DFT results

[r2SCAN] Sn-alloyed polar Pca2₁ HfO2 with Sn on 6.25% of cation sites, biaxially strained (-2%) (111) film, single Hf30Sn2O64 SQS, coherent polarization reversal through the tetragonal structure (remark: not checked against measurements; the band's highest image may be no saddle): switching barrier = 55.2 meV per formula unit
[HSE06 on r2SCAN+rVV10 geometries] wurtzite Zn0.67Mg0.33O with Se on 4.17% of the anion sites, stress-free, one quasi-random Zn32Mg16O46Se2 cell, lowest unconstrained path found for polarization reversal in 48 formula units (remark: not checked against measurements): switching barrier = 48.1 meV per formula unit
[PBEsol] polar orthorhombic (Pca21) Hf0.5Zr0.5O2 with Ge on 3.12% of the cation sites and Ti on 3.12% of the cation sites, unstressed, one Hf15Zr15GeTiO64 SQS, +P to −P along the lowest unconstrained path located, 32 f.u. switched (remark: not checked against measurements; may be too low; the saddle is unconfirmed): switching barrier = 27.5 meV per formula unit
[LDA] Na-Ga co-doped wurtzite ZnO with 4.17% Na and 4.17% Ga on the cation sites, zero stress, single Zn44Na2Ga2O48 SQS, homogeneous polarization switching via the nonpolar h-BN-like phase (remark: not checked against measurements): switching barrier = 108.9 meV per formula unit, energy of the reversed state relative to the start, with the dopants left in place = 1.8 meV per formula unit, spontaneous polarization (half the charge switched along c) = 87.4 μC/cm²
[HSE06 on r2SCAN+rVV10 geometries] polar orthorhombic (Pca21) ZrO2 with Sc on 12.5% of the cation sites and Mo on 6.25% of the cation sites, unstressed, one Zr26Sc4Mo2O64 SQS, +P to −P along the lowest unconstrained path located, 32 f.u. switched (remark: not checked against measurements): switching barrier = 6.1 meV per formula unit
[HSE06 on r2SCAN+rVV10 geometries] wurtzite AlN with Zn on 16.7% of the cation sites and Si on 16.7% of the cation sites, (0001) film at 0% biaxial strain, one quasi-random Al32Zn8Si8N48 cell, lowest unconstrained path found for polarization reversal in 48 formula units (remark: not checked against measurements): switching barrier = 90.6 meV per formula unit
[r2SCAN+rVV10] polar orthorhombic (Pca21) Hf0.5Zr0.5O2 with Ba on 3.12% of the cation sites and compensating vacancies on 1.56% of the O sites, (001) film at +1% biaxial strain, one quasi-random Zr16Hf15BaO63 cell, uniform polarization reversal through the tetragonal structure (remark: not checked against measurements; the tetragonal structure is distorted): switching barrier = 58.2 meV per formula unit, energy of the reversed state relative to the start, with the dopants left in place = 46.3 meV per formula unit, spontaneous polarization (half the charge switched along c) = 44.1 μC/cm²
[PBEsol] polar orthorhombic (Pca21) Hf0.5Zr0.5O2 with Sr on 3.12% of the cation sites and compensating vacancies on 1.56% of the O sites, biaxially strained (0%) (111) film, single Zr16Hf15SrO63 SQS, coherent polarization reversal through the tetragonal structure (remark: not checked against measurements): switching barrier = 54.5 meV per formula unit, energy of the reversed state relative to the start, with the dopants left in place = 26.8 meV per formula unit, spontaneous polarization (half the charge switched along c) = 49.4 μC/cm²
[r2SCAN+rVV10] Li-P co-doped wurtzite AlN with 16.7% Li and 16.7% P on the cation sites, unstressed, one Al32Li8P8N48 SQS, +P to −P along the lowest unconstrained path located, 48 f.u. switched (remark: not checked against measurements; the saddle is unconfirmed; may be too low): switching barrier = 46.7 meV per formula unit
[PBEsol] Be-Ge co-doped wurtzite AlN with 4.17% Be and 4.17% Ge on the cation sites, unstressed, one Al44Be2Ge2N48 SQS, +P to −P along the lowest unconstrained path located, 48 f.u. switched (remark: not checked against measurements): switching barrier = 89.9 meV per formula unit
[PBEsol] polar orthorhombic (Pca21) ZrO2 with Sc on 12.5% of the cation sites and compensating vacancies on 3.12% of the O sites, biaxially strained (-2%) (001) film, single Zr28Sc4O62 SQS, coherent polarization reversal through the tetragonal structure (remark: not checked against measurements; the polar phase is strongly distorted): switching barrier = 7.2 meV per formula unit, energy of the reversed state relative to the start, with the dopants left in place = 6.9 meV per formula unit, spontaneous polarization (half the charge switched along c) = 37.9 μC/cm²
[LDA] Ce-alloyed polar Pca2₁ ZrO2 with Ce on 12.5% of cation sites, biaxially strained (+2%) (111) film, single Zr28Ce4O64 SQS, coherent polarization reversal through the tetragonal structure (remark: not checked against measurements; probably an upper bound): switching barrier = 10.7 meV per formula unit
[HSE06 on r2SCAN+rVV10 geometries] Mg-doped wurtzite ZnS with Mg on 25% of cation sites, unstressed, one Zn36Mg12S48 SQS, +P to −P along the lowest unconstrained path located, 48 f.u. switched (remark: not checked against measurements): switching barrier = 65.0 meV per formula unit
[r2SCAN] wurtzite AlN with Be on 8.33% of the cation sites and Si on 8.33% of the cation sites, stress-free, one quasi-random Al40Be4Si4N48 cell, uniform polarization reversal through the layered hexagonal structure (remark: not checked against measurements): switching barrier = 250.5 meV per formula unit, energy of the reversed state relative to the start, with the dopants left in place = -2.2 meV per formula unit, spontaneous polarization (half the charge switched along c) = 137.5 μC/cm²
[r2SCAN] polar orthorhombic (Pca21) Hf0.5Zr0.5O2 with Ba on 6.25% of the cation sites and compensating vacancies on 3.12% of the O sites, ε = 0% (biaxial), (001) film, Hf15Zr15Ba2O62 SQS supercell, uniform P reversal, oxygen moving across the cation planes via a Pbcm structure (remark: not checked against measurements): switching barrier = 136.6 meV per formula unit, energy of the reversed state relative to the start, with the dopants left in place = 0.2 meV per formula unit, spontaneous polarization (half the charge switched along c) = 61.8 μC/cm²
[r2SCAN] polar orthorhombic (Pca21) HfO2 with Gd on 6.25% of the cation sites and compensating vacancies on 1.56% of the O sites, (111) film at -1% biaxial strain, one quasi-random Hf30Gd2O63 cell, uniform polarization reversal through the tetragonal structure (remark: not checked against measurements): switching barrier = 70.7 meV per formula unit, energy of the reversed state relative to the start, with the dopants left in place = 25.8 meV per formula unit, spontaneous polarization (half the charge switched along c) = 49.1 μC/cm²